DFT results

crystal, symmetry, system, method, remark, result
Ti2ZrN, "Cmmm, no. 65", "neutral Zr vacancy, 36 atoms/cell", LDA, -, electronic DOS in a window of about ±0.4 eV centered on the Fermi energy 0.715 states/eV per atom
(110) SnGa2Te surface, "I-42d, no. 122", t_film = 13.1 Å, HSE06, doubtful: it includes the strain energy of another functional's geometry, surface energy γ 0.5 J m⁻²